PBEsol0 predicts that tetragonal Ba$_4$PTe$_2$Br in I4/mmm, no. 139 has a calculated E$_{gap}$ of 2.15 eV.
DFT (PBEsol) gives orthorhombic AgZnTe$_2$ in Amm2, no. 38 a V/N of 28.8 Å³/atom.